Q: What does DFT (PBEsol) give for a Te₈Se(100) slab [C2] (film thickness 11.1 Å)?
A: The surface energy is 0.20 J m-2.

Task: estimate the DFT (PBEsol) result for an orthorhombic Mo₂C(001) slab (film thickness 7.8 Å).
Answer: surface energy 3.57 J m-2